Calculated properties

Calculations on the reaction I* + H* → HI(g) (recombinative desorption) at two bonded surface atoms (Si-I and Si-H) on otherwise H-covered Si(110) (1.25 nm² cell) with transition-state theory on HSE06-D3(BJ)//r2SCAN+rVV10 (remark: r2SCAN+rVV10 missed its lab check on barriers; the products lie above the transition state) yield a log k (base 10, s⁻¹), 400 °C of -7.4, a log k (base 10, s⁻¹), 600 °C of -2.3, a log k (base 10, s⁻¹), 800 °C of 0.8 and a log k (base 10, s⁻¹), 1000 °C of 3.0.